Simulation summary

Task: estimate the HSE06 on r2SCAN geometries result for a Ga atom (neighbours O at 1.81, 1.86 and 1.87 Å; nearest metal Ga at 2.88 Å; 1.9 Å from the defect) at an O vacancy (charge +1; the missing O was bonded to 3 Ga; nearest metals Ga at 1.6 Å, Ga at 1.9 Å, Ga at 2.4 Å, Zn at 3.5 Å and Zn at 3.7 Å) in amorphous Ga-Zn oxide (Ga:Zn = 1:2) (remark: a learned potential made the glass; this form is never the stable one in HSE06).
Answer: s-channel spin population in the atom's projector augmented-wave sphere 0.048 electrons, spin-up minus spin-down p occupancy of the atom's PAW sphere 0.080 electrons and local d spin magnetization in the PAW sphere 0.016 electrons

Q: What does HSE06 on r2SCAN geometries give for an O atom (neighbours Zn at 1.88 Å (which has 3 O), Zn at 1.90 Å (4 O), In at 2.07 Å (5 O); H at 2.27 Å; 2.27 Å from the defect) at an O vacancy holding two H (charge +1; as two H on metals; the missing O was bonded to 1 In and 3 Zn; nearest metals Zn at 1.8 Å, Zn at 2.1 Å, In at 2.1 Å, Zn at 2.6 Å and Zn at 3.5 Å) in amorphous oxide with a metal composition of In:Ga:Zn = 1:1:2 (remark: a learned potential made the glass; this form is never the stable one in HSE06)?
A: The s-channel spin population in the atom's projector augmented-wave sphere is 0.002 electrons and the spin-up minus spin-down p occupancy of the atom's PAW sphere is 0.083 electrons.